Computed values

Task: estimate the r²SCAN+rVV10 result for the band of the bend of SiH bonded to three Si (10 modes per cell) at the reacting site before the step Si-H* + MoCl5 → Si-MoCl4* + HCl on H-saturated Si(100)-2×1 (two H per dimer, one on each Si) (simulation cell of 1.2 nm²) (remark: not checked against measurements; this method's intensities are noisy on Si and Ge, and weak ones by twofold or more).
Answer: infrared intensity (per cell, field normal to the surface) 3.2 km/mol

Q: What does PBEsol ΔSCF on HSE06 geometries give for a Si atom (bonded to 1 H at 1.50 Å, 1 N at 1.75 Å and 2 Si at 2.33 to 2.35 Å; bonded to the added H; 1.3 Å into the Si from the interface) at a regular Si-Si bond with added 2 H (charge 0; 1.3 Å into the Si from the interface) in a stack of nitrided SiO2 on Si(001) (remark: atoms' shifts narrowly missed their lab check; one small model of the interface; the frozen core made Si's shifts 12% too large in test molecules)?
A: The core-level Si 2p binding-energy shift (relative to the same atom without the defect) is -0.03 eV, the initial-state part of the Si 2p shift (relative to the same atom without the defect) is -0.26 eV and the final-state (screening) part of the Si 2p shift (relative to the same atom without the defect) is 0.23 eV.

Task: estimate the r²SCAN + a Boltzmann size-effect model result for YRu2Si2 in I4/mmm ((110) single crystal, in-plane transport perpendicular to [1-11], fully diffuse surface scattering (p = 0)) (remark: not checked against measurements; its bulk resistivity comes from a calculation that missed its lab check).
Answer: thin-film resistivity at 295 K (5 nm thick) 25.3 μΩ cm, thin-film resistivity at 295 K (10 nm thick) 20.9 μΩ cm and thin-film resistivity at 295 K (20 nm thick) 18.6 μΩ cm

Task: estimate the r²SCAN+rVV10 result for a Si atom (bonded to 3 Rh of the surface) of the adsorbed product of the step SiH3* → SiH2* + H* (earlier: SiH4 dissociates at its bond to H) on bare Rh(111) slab (adsorbate coverage of 1.01 per nm²) (remark: two H had left the Si atom beforehand, which the equation doesn't show; the product may have lower forms).
Answer: bond length Si-Rh (to the surface) 2.29 Å and height above the adsorbate-free surface's top heavy atom 1.8 Å